First-principles data

With r²SCAN, we obtain for wurtzite AlN with Ca on 25% of the cation sites and Sn on 25% of the cation sites (stress-free, one quasi-random Al24Ca12Sn12N48 cell) (remark: the same calculation in r2SCAN+rVV10 missed its lab check) a thickness-extensional coupling factor squared, k_t² of 9.2 %.